When K4NaPu3O12 [Im-3m, no. 229] is calculated with r2SCAN, the electron DOS effective mass is 1.4 m0, the conduction band effective density of states N_c at 300 K is 4.3e+19 cm^-3, the energy separation to the next conduction band of the same spin is 0.49 eV, the energy of the opposite-spin conduction band minimum above the CBM is 0.33 eV, the hole effective mass m_h* is 5.4 m0 and the hole density-of-states effective mass is 3.7 m0.